{"compound": "Zn2CdSe3", "space_group": "P21/m, #11", "system": "2D form, 1-layer", "method": "r2SCAN+D4", "calculated band gap [eV]": 2.6}
{"compound": "InAl4PSb4", "space_group": "I-4", "system": "(100) surface, 9.6 Å film", "method": "HSE12", "calculated band gap [eV]": 1.1}